Calculated properties

| compound | symmetry | method | result |
|---|---|---|---|
| SrNiN | Pnma, No. 62 | r²SCAN | nearest neighbours (Ni–N) 1.76 Å; nearest neighbours (Sr–N) 2.62 Å |
| SrLa5Se8 | I-4, No. 82 | r2SCAN+rVV10 | nearest neighbours (La–Se) 3.04 Å; nearest neighbours (Sr–Se) 3.08 Å |
| Ba2PdAg | Fm-3m | r²SCAN | nearest neighbours (Ba–Ag) 3.43 Å; nearest neighbours (Ba–Pd) 3.43 Å |
| Sc2TiAl3 | Imma, No. 74 | r²SCAN | nearest neighbours (Ti–Al) 2.78 Å; nearest neighbours (Sc–Al) 2.87 Å |
| K3Ca2PaS6 | C2/m, No. 12 | r2SCAN+rVV10 | nearest neighbours (Pa–S) 2.67 Å; nearest neighbours (Ca–S) 2.84 Å; nearest neighbours (K–S) 3.13 Å |
| NaTlS3 | Cm, No. 8 | r2SCAN+rVV10 | nearest neighbours (S–S) 2.10 Å; nearest neighbours (Na–S) 2.81 Å; nearest neighbours (Tl–S) 3.06 Å |
| ScWCr4 | F-43m | r²SCAN | nearest neighbours (Cr–Cr) 2.43 Å; nearest neighbours (Sc–Cr) 2.85 Å; nearest neighbours (W–Cr) 2.85 Å |
| C8H13NO3 | P-1, No. 2 | r2SCAN+rVV10 | nearest neighbours (H–O) 1.01 Å; nearest neighbours (C–H) 1.09 Å; nearest neighbours (C–O) 1.23 Å; nearest neighbours (C–N) 1.28 Å |